When Co3OF5 [P-1] is calculated with r2SCAN+U, the bulk modulus is 122 GPa. We ran r2SCAN on Sc5HfRh6 [Cmmm] and found that its bulk modulus is 156 GPa. When eldfellite-type NaV(SO4)2 is calculated with r2SCAN+U, the bulk modulus is 44 GPa. We ran r2SCAN on intermetallic Ba2Pt3Ga [Pmm2] and found that its bulk modulus is 71 GPa. When Na4AgBr5 [Immm] is calculated with r2SCAN+rVV10, the bulk modulus is 28 GPa. When TiNb4B6 [Cmmm] is calculated with r2SCAN, the bulk modulus is 270 GPa. When the niobium tungsten sulfide Nb3WS8 [R3m] is calculated with r2SCAN+rVV10, the bulk modulus is 55 GPa. When intermetallic Sr3Cu2Al9 [Immm] is calculated with r2SCAN, the bulk modulus is 59 GPa. We ran r2SCAN+U on V2O3F [Cmcm] and found that its bulk modulus is 142 GPa. When HgZnS2 [R3m] is calculated with r2SCAN, the bulk modulus is 66 GPa. When copper(III) fluoride [Im-3] is calculated with r2SCAN, the bulk modulus is 62 GPa. We ran r2SCAN on intermetallic Sc2ZnAl9 [P4/mmm] and found that its bulk modulus is 91 GPa. We ran r2SCAN on BiGa2SbO8 [Cmmm] and found that its bulk modulus is 196 GPa. We ran r2SCAN on Ca2BiPdO6 [P21/c] and found that its bulk modulus is 145 GPa. We ran r2SCAN on the cerium rhodium oxide CeRh2O5 [Pnma] and found that its bulk modulus is 217 GPa. When RbPbInCl6 [P-31c] is calculated with r2SCAN+rVV10, the bulk modulus is 16 GPa.